Task: estimate the r2SCAN+rVV10 result for TaW2ZrSe5S3 (Pm) (remark: doubtful: it includes the strain energy of another functional's geometry).
Answer: energy of mixing from TaW2ZrS8 and TaW2ZrSe8 in the Pmm2 structure 7.478 meV/atom